First-principles data

Formula & Case & Theory & Remark & Δγ$_{GB}$ (specific resistance change from the clean GB) [fΩ m²] & AR [fΩ m²] & ⟨R⟩, average electron reflection probability [%] & Areal Landauer conductance [×10¹⁵ S/m²] \\
\hline
S-decorated Σ13 [001](510) symmetrical tilt boundary in fcc copper & dopant on Cu site, 1.02 dopant atoms/nm² & LAK + Landauer transport & the same calculation in r2SCAN missed its lab check on pure metals' clean boundaries; may not be converged & 0.126 & 0.241 & 21.4 & 0.8851 \\